DFT results

crystal; space group; case; method; remark; result
TiB; Pnma; neutral B vacancy, B-rich; r²SCAN; -; ΔEf 3.42 eV
Cu2MgSiSe1.5S2.5; #31; substitutionally disordered alloy; r²SCAN; -; atomic volume 19.8 Å³/atom
BaGe2P2; #105; V_{P} defect; DD-RSH-CAM; -; "(0/1+) CTL above the VBM 0.60 eV; (0/1+) CTL below the CBM 0.63 eV; (1−/0) CTL above the VBM 0.73 eV; (1−/0) CTL below the CBM 0.50 eV"
Cu4Zr7S16; #160; Cu_{i} defect, in the growth that favours it most; r²SCAN with HSE06 band edges; Its formation energy is below zero at every Fermi level, so either the crystal takes up this defect in bulk, or a competing phase that would limit it isn't listed; defect formation energy E^f for a mid-gap Fermi level -0.81 eV
NaI3O8; P-4; N on O's site, site 4h at 0.09 0.73 0.14, in equilibrium with the phases into which the crystal would decompose; r²SCAN with HSE06 band edges; further charges may be stable; "formation energy in the +3 charge state with the Fermi level at the valence band maximum -0.56 eV; formation energy in the +2 charge state with the Fermi level at the valence band maximum 1.12 eV; formation energy in the +1 charge state with the Fermi level at the valence band maximum 3.74 eV; formation energy in the -1 charge state with the Fermi level at the valence band maximum 6.97 eV"
2H-molybdenum disulfide; #194; Mn_{Mo} defect; r²SCAN+rVV10 with HSE06 band edges; -; "zero-phonon line for hole capture in charge state -1 0.83 eV; Franck–Condon relaxation energy on hole trapping by the -1 charge state 0.08 eV; PL peak position for radiative hole capture by the -1 charge state 0.75 eV; full width at half maximum of the emission band at 300 K for hole capture at charge -1 0.15 eV"
Ba2Sn; #62; In_{Sn} defect; DD-RSH-CAM; -; "(1−/0) CTL above the VBM 0.19 eV; (1−/0) CTL below the CBM 0.05 eV"
zirconium silicate; #141; F_{O}-P_{Si} complex; HSE06; some electrons of F_O–P_Si(-4) may be the host's own; "metastable (4−/3−) CTL above the VBM 5.59 eV; metastable (4−/3−) CTL below the CBM 0.86 eV"